Calculated properties

BiScO3 (P4mm), at 5 GPa by SevenNet-0 (machine-learned potential) -> enthalpy relative to the R3c phase 97.44 meV atom⁻¹